With HSE06, we obtain for intermetallic ScAgZnAl in No. 216 a formation energy from the elements of -0.33 eV/atom.